Computed values

AuTe2I (space group #51) by r2SCAN+rVV10 → formation energy -0.1 eV per atom
Si2BAs (space group #122) by r2SCAN+rVV10 → formation energy -0.1 eV per atom